Simulation summary

At the r2SCAN level, a neutral vacant Ni site (Va<sub>Ni</sub>) (site 2 of 8) in Ni<sub>31</sub>Si<sub>12</sub> (space group P321, #150) (43-atom cell, Si-rich) shows a defect formation energy of 0.60 eV.

According to HSE06, a neutral Zr-on-Sc antisite (Zr<sub>Sc</sub>) (9-fold site) in BiZr<sub>2</sub>Sc<sub>2</sub>As (space group I4mm, #107) (30-atom cell, from the pure elements) (remark: doubtful: it includes the strain energy of another functional's geometry) has a defect formation energy of 0.10 eV.

At the HSE06 level, a neutral Cd-on-Zn antisite (site 3 of 3) in Cd5Zn3Se8 (space group P3m1) (48-atom cell, from the pure elements) shows a defect formation energy of 0.06 eV.

At the PET-MAD-S 1.6 (machine-learned potential) level, a neutral vacant Y site (Va<sub>Y</sub>) in HfY<sub>2</sub>P<sub>3</sub> (space group P-3m1, #164) (24-atom cell, from the pure elements) shows a defect formation energy of 4.38 eV.

According to SevenNet-l3i5 (machine-learned potential), a neutral Cu-on-Ni antisite (Cu<sub>Ni</sub>) (site 2 of 4) in Al<sub>6</sub>CuNi<sub>4</sub>Rh (space group Amm2, #38) (24-atom cell, from the pure elements) has a defect formation energy of 0.80 eV.

At the TM level, a neutral As-on-Sb antisite (As<sub>Sb</sub>) (site 3 of 5) in In<sub>7</sub>As<sub>2</sub>Sb<sub>5</sub> (space group P1, #1) (42-atom cell, from the pure elements) (remark: doubtful: it includes the strain energy of another functional's geometry) shows a defect formation energy of -0.17 eV.

According to MACE-MPA-0 (machine-learned potential), a neutral vacant In site (Va<sub>In</sub>) (next to 3 As and 3 Sb) in In<sub>5</sub>As<sub>2</sub>Sb<sub>3</sub> (space group C2/m, #12) (30-atom cell, from the pure elements) has a defect formation energy of 0.25 eV.

According to HSE06, a neutral vacant Pt site (Va<sub>Pt</sub>) (4-fold site) in Pt<sub>3</sub>TiCa<sub>2</sub>Si<sub>4</sub> (space group P-4m2, #115) (30-atom cell, from the pure elements) (remark: doubtful: it includes the strain energy of another functional's geometry) has a defect formation energy of 3.90 eV.

According to SG4, a neutral vacant Cu site (Va<sub>Cu</sub>) (site 4 of 4) in Ga<sub>2</sub>ZnCu<sub>9</sub> (space group P4/mmm, #123) (48-atom cell, from the pure elements) (remark: doubtful: it includes the strain energy of another functional's geometry) has a defect formation energy of 1.05 eV.

According to r²SCAN+SOC, a neutral vacant Se site (Va<sub>Se</sub>) (site 5 of 5) in Zn<sub>8</sub>SSe<sub>7</sub> (space group Cm, #8) (32-atom cell, from the pure elements) (remark: doubtful: it includes the strain energy of another functional's geometry) has a defect formation energy of 3.87 eV.

At the PBEsol level, a neutral vacant O site (Va<sub>O</sub>) (3-fold site) in Cu<sub>2</sub>BaO<sub>3</sub> (space group Cmmm, #65) (36-atom cell, from the pure elements) shows a defect formation energy of 1.81 eV.

At the vdW-DF-cx level, a neutral Cd-on-Zn antisite (Cd<sub>Zn</sub>) (site 2 of 2) in Zn<sub>5</sub>CdO<sub>6</sub> (space group P31m, #157) (36-atom cell, from the pure elements) (remark: doubtful: it includes the strain energy of another functional's geometry) shows a defect formation energy of 1.01 eV.

According to mBEEF, a neutral Rh vacancy in Hf4RhAu (space group P4/mmm) (24-atom cell, from the pure elements) (remark: doubtful: it includes the strain energy of another functional's geometry) has a defect formation energy of 2.75 eV.

At the HSE06 level, a neutral Cu interstitial in GaAl3P3As (space group Cm) (32-atom cell, from the pure elements) (remark: doubtful: it includes the strain energy of another functional's geometry) shows a defect formation energy of 2.11 eV.

At the r²SCAN+rVV10 level, a neutral vacant Ge site (Va<sub>Ge</sub>) in WNbGeSi<sub>3</sub> (space group P4mm, #99) (24-atom cell, from the pure elements) (remark: doubtful: it includes the strain energy of another functional's geometry) shows a defect formation energy of 2.73 eV.

At the r²SCAN+SOC level, a neutral vacant Sn site (Va<sub>Sn</sub>) in SnGa<sub>2</sub>Sc<sub>5</sub> (space group Fmmm, #69) (32-atom cell, from the pure elements) shows a defect formation energy of 3.87 eV.